Calculated properties

Task: estimate the r2SCAN+rVV10 result for matlockite-type CeOBr.
Answer: average Bader volume per Ce atom 18.6 Å3, average Bader volume per O atom 12.6 Å3 and average Bader volume per Br atom 30.8 Å3

Task: estimate the r2SCAN result for RhAu2In2Bi2 [C2/m, No. 12].
Answer: elastic constant C44 28.6 GPa, elastic constant C55 36.7 GPa, elastic constant C66 24.3 GPa, elastic constant C15 -16.7 GPa, elastic constant C25 6.8 GPa and elastic constant C35 11.0 GPa